Computed values

We ran r2SCAN+rVV10 on Ag2RhSiSe5 (I4/mmm) and found that its maximum atomic magnetic moment μ_max is 0.49 μ_B, its magnetization is 0.00 T, its spin polarization ratio at the Fermi energy (absolute value) is 0.00 % and its magnetic energy difference ΔE = E_other − E_FM (lowest-energy other order) is -32 meV per magnetic atom. We ran DFT (r2SCAN) on Cd2NiO2(OH)2 (R-3m) and found that its maximum atomic magnetic moment μ_max is 1.64 μ_B, its magnetization is 0.00 T and its magnetic energy difference ΔE = E_other − E_FM (lowest-energy other order) is -5 meV per magnetic atom. We ran DFT (r2SCAN) on Ti2Si5 (Cmcm) and found that its mass density is 3.57 g cm⁻³, its ΔE vs. competing phases is 224 meV/atom, its E_coh is 4.92 eV atom⁻¹ and its density of states at the Fermi level is 0.33 per eV per atom. When the (10-10) 4H-BaMnO3 surface is calculated with r2SCAN+U, the γ_surf is 1.0 J/m2. We ran DFT (r2SCAN) on Zn9Ti3V4N16 (P-4) and found that its bulk modulus K is 172 GPa. When the (010) surface of BiHfTaO6 (Pna21) is calculated with DFT (r2SCAN) (remark: perhaps lowered by a distortion), the γ_surf is 0.8 J/m2. When RhZrSbSe5 (C2/m) is calculated with r2SCAN+rVV10, the mean atomic volume is 24 Å³ per atom. We ran r2SCAN+rVV10 on the (1 1 0) ScHg2Sn surface (Cmcm) and found that its workfunction is 4.3 eV.